First-principles data

T-phase (P42/nmc) ZrO₂ (001) film with 6 layers of metal ions and vacuum on both sides, top and bottom surfaces each with 1 NH₃ added per 26 Å², Miller indices of the 3.6 × 3.6 × 5.2 Å cell by r²SCAN+rVV10 (remark: not checked against measurements; the film left that phase as it relaxed, and what it became depends on the search; sensitive to the arrangement of H) -> mean bond length of NH₂ with 2 nearest-neighbour cations at the face of higher vacuum energy 2.26 Å, mean q_Bader of NH₂ bound to 2 cations (face with higher E_vac) -0.57 e, ⟨M–O⟩ bond length of 2-coordinated O at the higher-vacuum-level termination 2.01 Å, mean atoms-in-molecules (AIM) charge per O atom bonded to 2 cations at the face whose vacuum level lies higher -1.26 e, ⟨M–O⟩ bond length of 3-coordinated O at the higher-vacuum-level termination 2.16 Å, mean atoms-in-molecules (AIM) charge per O atom bonded to 3 cations at the face whose vacuum level lies higher -1.36 e